Relaxed structures from a DFT study of these cases:
- O on C's site with added H near the interface of SiO2 on the polar faces of 4H-SiC
- O on C's site near the interface of SiO2 on the polar faces of 4H-SiC

They can include metastable forms and reference structures, such as a clean host or a free molecule. Learned potentials proposed many of the starting structures, and made any amorphous part.

A periodic cell (C90H9O64Si120, net moment 1 μB), relaxed in HSE06:
283
Lattice="11.0972 0 0 -0.4268 11.089 0 -0.8096 0.6209 25.9901" pbc="T T T"
C 4.075 4.638 0.51
C 3.183 7.628 0.632
C 7.981 1.05 0.732
C 4.948 1.639 0.652
C 0.985 5.304 0.728
C 6.171 6.868 0.704
C 8.29 9.034 0.704
C 10.869 0.114 0.77
C 1.903 2.384 0.765
C 10.032 3.055 0.795
C 7.049 3.896 0.777
C 9.201 6.074 0.805
C 0.199 8.294 0.809
C 5.321 9.822 0.784
C 2.334 10.564 0.764
Si 3.643 2.902 1.237
Si 2.768 5.856 1.176
Si 6.614 2.18 1.347
Si 5.753 5.135 1.294
Si 4.892 8.091 1.334
Si 1.911 8.823 1.348
Si 7.051 10.33 1.271
Si 1.477 0.665 1.385
Si 0.624 3.583 1.39
Si 8.755 4.327 1.387
Si -0.209 6.589 1.44
Si 7.87 7.326 1.35
Si 9.998 9.502 1.381
Si 4.05 11.047 1.363
Si 9.653 1.366 1.497
C 2.768 5.848 3.126
C 6.616 2.157 3.23
C 3.638 2.903 3.16
C 5.745 5.12 3.191
C 7.893 7.325 3.232
C 4.895 8.078 3.216
C 1.922 8.81 3.234
C 7.054 10.316 3.186
C 4.052 11.04 3.239
C 1.489 0.671 3.262
C 9.627 1.388 3.327
C 0.64 3.613 3.265
C 8.758 4.368 3.254
C -0.202 6.578 3.291
C 10.018 9.525 3.261
Si 6.191 0.431 3.848
Si 5.328 3.395 3.83
Si 2.362 4.131 3.821
Si 7.456 5.6 3.848
Si 4.465 6.348 3.822
Si 6.608 8.577 3.833
Si 3.204 1.184 3.853
Si 0.234 1.899 3.918
Si 8.33 2.641 3.866
Si 10.467 4.85 3.888
Si 1.516 7.077 3.852
Si 9.599 7.809 3.888
Si 3.624 9.311 3.862
Si 0.636 10.03 3.882
Si 8.744 10.754 3.896
C 6.191 0.422 5.734
C 8.344 2.644 5.73
C 5.336 3.39 5.724
C 2.368 4.13 5.733
C 7.46 5.601 5.739
C 4.469 6.353 5.725
C 1.513 7.079 5.746
C 6.604 8.571 5.732
C 3.205 1.179 5.754
C 0.229 1.901 5.79
C 10.471 4.856 5.763
C 9.601 7.812 5.769
C 3.623 9.308 5.754
C 0.639 10.035 5.776
C 8.741 10.759 5.776
Si 6.639 2.154 6.306
Si 1.505 0.673 6.405
Si 9.607 1.401 6.369
Si 3.639 2.898 6.377
Si 0.665 3.632 6.379
Si 8.756 4.37 6.354
Si 5.744 5.12 6.351
Si 2.781 5.85 6.385
Si -0.196 6.584 6.368
Si 7.879 7.333 6.358
Si 4.899 8.075 6.374
Si 1.924 8.802 6.39
Si 10.026 9.536 6.398
Si 7.029 10.283 6.39
Si 4.056 11.028 6.37
C 6.668 2.155 8.149
C 9.611 1.396 8.238
C 8.762 4.37 8.229
C 5.735 5.125 8.233
C -0.196 6.588 8.242
C 7.87 7.34 8.232
C 1.503 0.675 8.298
C 3.658 2.878 8.291
C 0.677 3.628 8.256
C 2.774 5.843 8.282
C 4.894 8.08 8.273
C 1.922 8.804 8.28
C 10.022 9.54 8.282
C 7.02 10.287 8.284
C 4.053 11.035 8.27
Si 5.004 1.665 8.776
Si 10.064 3.111 8.838
Si 7.019 3.879 8.789
Si 9.176 6.126 8.815
Si 7.912 0.925 8.882
Si 1.943 2.401 8.937
Si 4.046 4.608 8.928
Si 1.065 5.35 8.912
Si 6.169 6.843 8.887
Si 3.196 7.569 8.925
Si 0.207 8.304 8.903
Si 8.302 9.053 8.9
Si 5.309 9.805 8.936
Si 2.35 10.528 8.921
Si -0.643 11.27 8.906
O 5.387 1.639 10.376
C 6.988 3.871 10.638
C 10.047 3.099 10.696
C 9.153 6.126 10.661
C 7.923 0.922 10.796
C 1.892 2.41 10.841
C 4.018 4.62 10.833
C 1.041 5.342 10.821
C 6.15 6.838 10.782
C 3.177 7.57 10.831
C 0.171 8.282 10.792
C 8.277 9.05 10.792
C 2.283 10.487 10.808
C -0.662 11.27 10.796
C 5.271 9.824 10.855
Si 8.729 4.363 11.067
Si 6.662 2.182 11.33
Si 1.466 0.671 11.419
Si 9.604 1.423 11.441
Si 5.755 5.087 11.377
Si -0.275 6.553 11.399
Si 7.867 7.3 11.382
Si 1.864 8.772 11.432
Si 9.999 9.54 11.392
Si 7.006 10.296 11.436
Si 0.589 3.624 11.461
Si 2.745 5.843 11.47
Si 4.88 8.064 11.48
Si 3.894 10.881 11.649
Si 3.482 2.994 11.676
H 4.016 1.339 11.779
C 8.703 4.326 12.789
C 1.46 0.667 13.278
C 6.528 2.136 13.269
C 5.788 5.064 13.251
C -0.317 6.511 13.301
C 7.876 7.255 13.276
C 1.846 8.773 13.31
C 9.993 9.547 13.26
C 6.998 10.268 13.323
C 9.555 1.439 13.415
C 0.523 3.615 13.413
C 2.748 5.851 13.377
C 4.895 8.029 13.419
C 3.976 10.887 13.542
C 3.502 2.953 13.602
Si 8.303 2.856 13.819
Si 10.149 4.768 13.838
Si 7.6 5.418 13.773
Si 9.569 7.8 13.841
Si 5.309 3.399 13.94
Si 4.525 6.273 13.922
Si 1.384 7.055 13.915
Si 0.592 10.031 13.893
Si 8.706 10.763 13.921
Si 6.139 0.401 13.961
Si 3.132 1.129 14.019
Si 0.195 1.863 13.998
Si 6.641 8.51 13.958
Si 2.177 4.208 14.1
Si 3.52 9.151 14.098
C 8.656 4.37 15.104
H 1.227 7.128 15.364
O 4.761 6.118 15.547
O 9.514 7.933 15.471
O 0.631 10.197 15.538
O 6.103 0.511 15.575
O 2.91 1.005 15.644
O 5.557 3.605 15.567
O 6.973 8.557 15.587
O 8.717 10.505 15.552
O 0.388 1.639 15.658
O 1.842 4.533 15.695
O 3.273 8.852 15.697
Si 8.469 8.997 16.121
Si 1.48 0.522 16.241
H 8.623 4.391 16.189
Si 5.155 4.863 16.503
H 10.38 1.782 17.086
Si 2.351 5.105 17.124
Si 6.211 0.766 17.151
O 2.42 6.714 17.169
Si 3.044 8.205 17.171
O 3.828 4.485 17.343
O 7.443 1.78 17.359
O 4.876 1.479 17.745
O 6.216 5.252 17.652
O 8.739 8.947 17.688
O 4.509 8.171 17.833
O 6.025 10.405 17.847
O 1.18 11.471 17.839
O 10.017 1.569 17.955
O 2.053 9.077 18.106
Si 8.606 2.169 18.403
O 1.487 4.559 18.373
O 8.702 3.791 18.519
Si 5.557 9.073 18.646
O 8.934 6.491 18.726
Si 8.376 7.999 18.94
O 6.767 8.083 19.042
Si 1.458 10.313 18.962
Si 4.532 2.213 19.151
O 2.967 2.574 19.305
Si 5.846 5.038 19.251
O 5.438 3.493 19.44
Si 8.675 5.082 19.496
Si 1.87 3.682 19.689
H 4.798 5.943 19.714
O 0.052 10.023 19.683
O 8.185 1.468 19.798
O 4.858 9.56 20.003
O 7.193 5.236 20.126
O 0.511 2.993 20.233
O 2.501 10.661 20.173
O 4.961 1.156 20.284
O 9.024 8.612 20.271
O 9.763 4.855 20.661
Si 4.05 10.766 20.68
Si 10.074 9.694 20.837
O 2.433 4.631 20.906
Si 8.671 1.172 21.3
Si -0.533 3.608 21.319
O 9.244 10.986 21.341
O 9.521 2.474 21.766
O 1.069 6.7 21.766
O -0.248 9.011 22.083
O 7.342 0.939 22.212
Si 1.654 5.245 22.191
O 4.511 10.686 22.231
O 0.398 4.236 22.508
Si 0.207 7.635 22.766
Si 5.623 11.528 23.071
O 9.988 6.788 23.218
O 2.535 5.5 23.524
O 5.233 1.573 23.849
O 1.159 7.927 24.048
O 8.845 4.466 24.125
O 4.128 3.706 24.235
O 9.783 2.038 24.339
O 5.085 6 24.319
O 3.947 8.19 24.279
O 6.69 8.251 24.293
O 2.396 10.122 24.345
O 8.72 10.387 24.35
O 6.172 10.652 24.299
O 0.014 11.247 24.345
O 2.636 1.589 24.378
Si 9.607 5.879 24.488
Si 3.69 5.179 24.616
Si 4.087 2.211 24.76
Si 5.33 7.521 24.828
Si 2.453 8.568 24.773
Si 7.327 9.679 24.841
Si 1.512 11.326 24.913
Si 9.648 11.632 24.901
Si 8.816 3.125 25.063
O 7.468 2.145 25.347
O -0.082 5.672 25.308
O 8.574 6.774 25.365
H 1.01 3.013 25.661
H 6.269 4.507 25.673
H -0.629 8.87 25.705
H 4.48 10.452 25.682
